Computed values

Q: What does r2SCAN on r2SCAN+rVV10 geometries give for a surface Ru atom (bonded to 9 Ru, and to C of the adsorbate; 0.1 Å above the adsorbate-free surface's top heavy atom) beside intact adsorbed Co(CO)3(NO) on Ru(0001) (clean surface) (0.99 nm⁻² coverage) (remark: partly dissociated, with a bond stretched by over 18%)?
A: The ground-state Bader charge of Ru is 0.11 e and the net Bader charge of the core-ionized ruthenium atom, core-hole charge included is -0.18 e.